First-principles data

crystal; symmetry; system; functional; result
Cs2TiF6; P-3m1; +2.4% uniaxial strain along [1-100]; PET-OMat-S+D3(BJ) (machine-learned potential); "E_strain 1.007 meV per atom; applied uniaxial stress (σ > 0 for tension) 0.718 GPa"
ZnHgTe2; P-4m2; +1% biaxial strain in the (001) plane; Stillinger-Weber (force field); "E_strain 1.235 meV per atom; mean in-plane stress (negative in compression) 0.633 GPa"